Task: estimate the SevenNet-0 (machine-learned potential) result for the point defect V_Ni⁰ in orthorhombic CuNiY [Pmma] (24-atom cell, from the pure elements) (remark: doubtful: it relaxed to a cell whose proportions differ from the given one's by over 8%).
Answer: ΔE_f 0.90 eV

Q: What does r²SCAN give for the point defect V_As⁰ (site 1 of 3) in monoclinic Al5InN3As3 [Cm] (36-atom cell, from the pure elements)?
A: The ΔE_f is 2.17 eV.

Q: What does r²SCAN give for the point defect V_Li⁰ in trigonal WLi2F6 [P-31m] (27-atom cell, from the pure elements)?
A: The ΔE_f is 2.16 eV.

Q: What does AM05 give for the point defect V_Ge⁰ (site 4 of 7) in rhombohedral Ge11Si [R3] (48-atom cell, Si-rich) (remark: doubtful: it includes the strain energy of another functional's geometry)?
A: The ΔE_f is 2.25 eV.

Task: estimate the GGA-PBEsol result for the point defect Si_Ge⁰ (site 6 of 8) in triclinic ordered Sn0.25Si0.25Ge0.5 [P1] (32-atom cell, from the pure elements).
Answer: ΔE_f 0.09 eV

Task: estimate the HSE result for the point defect V_Pd⁰ (site 4 of 5) in tetragonal InPd14Sb [P4/mmm] (32-atom cell, from the pure elements) (remark: doubtful: it includes the strain energy of another functional's geometry).
Answer: ΔE_f 1.57 eV

Q: What does DFT-LDA give for a neutral Te vacancy (site 2 of 5) in Bi2Sb4Se4Te5 [P1] (30-atom cell, from the pure elements) (remark: doubtful: it includes the strain energy of another functional's geometry)?
A: The ΔE_f is 2.00 eV.

Q: What does PET-MAD-S 1.6 (machine-learned potential) give for the point defect Cd_i⁰ in tetragonal Zn2CdSe3 [I-4m2] (30-atom cell, from the pure elements)?
A: The ΔE_f is 2.78 eV.